PBEsol predicts that a slab model of the (100) surface of SrPdZnSn₂ (about 9 Å thick (on the ordered crystal's own axes)) has a work function of 3.95 eV.
SevenNet-l3i5 (machine-learned potential) predicts that the (101) surface of W3RuIr2 (P4/mmm) (10.7 Å film) has a surface energy of 2.47 J/m².
r2SCAN predicts that the neutral point defect Heᵢ in ZrIn₆ (Fm3̄m) (28-atom cell, In-rich) has a defect formation energy of 0.35 eV.
optB88-vdW predicts that the point defect Hf(Sb) in Ag₃SbTe₄ (Pmn2₁) (1 in 4) (remark: doubtful: it includes the strain energy of another functional's geometry) has a substitution energy of -2.00 eV.
r²SCAN+D3(BJ)-ATM predicts that Ge substituting for In (site 3 of 4) in In4TeS3 (Pm) (6.25% Ge) has a net spin moment of the cell of 1 μB and a largest spin moment on one atom of 0.166 μB.
PBEsol gives SrCuMnSe₃(010) surface (P2₁/m) (7.8 Å film) a work function of 4.06 eV.
PET-OMat-S+D3(BJ) (machine-learned potential) gives the point defect Nb(Zr) in HfZrZn₂ (P4/mmm) (1 in 8) a substitution energy of 0.74 eV.
r2SCAN predicts that the point defect S(Te) in rock salt PbTe (Fm3̄m) (1 in 16) has a lattice constant a of 6.525 Å, a mean distance from the doped site to its 6 nearest neighbours of 3.162 Å and a change in volume per atom of -0.498 %.